r2SCAN meta-GGA predicts that scheelite SrWO4 (I41/a) has a theoretical band gap of 5.0 eV.

DD-r2SCANH with spin-orbit coupling gives Mg3Si2Te6 (#163) a theoretical band gap of 2.2 eV.

HSE06 hybrid DFT gives Bi4Ge4O10(BO4)(AsO4) (P-1) a theoretical band gap of 3.1 eV.

HSE06 hybrid DFT gives NiSr4Ge3Te4O24 (#149) a theoretical band gap of 3.8 eV.